Calculated properties

Li2SrSnTe3Se (Cm) was studied in DFT-PBEsol, where its polycrystalline longitudinal sound velocity equals 2.978 km/s, its polycrystalline transverse sound velocity equals 1.594 km/s and its Debye temperature (elastic) equals 172.2 K.